{"formula": "substitutional N at the C site near the interface between SiO₂ and the polar faces of 4H-SiC", "case": "interface 1: SiO₂ on Si-face 4H-SiC(0001), depth in SiC: 1.5 Å, nearest neighbors of site: 4 Si", "xc": "HISS", "remark": "one site in one model; shallow levels aren't counted", "stable charge state at the VBM of 4H-SiC [e]": 1, "equilibrium defect charge with E_F aligned to the bottom of the conduction band of 4H-SiC [e]": 0.00}